- Ni3B(001)/SrMoO4(101) contact: r2SCAN+rVV10 with HSE06 band edges (remark: this method failed a lab check: a barrier's change between two metals on one substrate) Schottky barrier Φn 1.21 eV, Schottky barrier Φp 3.97 eV
- InGaP2(001) covered by PtPb4: r2SCAN with HSE06 band edges (remark: this method failed its lab check) Schottky barrier Φn 0.96 eV, Schottky barrier Φp 0.77 eV